Computed values

[PBE] ZrSi3C2Ge2 in Cm (remark: doubtful: it includes the strain energy of another functional's geometry): heat of formation = 0.01 eV per atom
[PET-OMAD-S (machine-learned potential)] monoclinic Ge11Si in #8: heat of formation = 0.00 eV per atom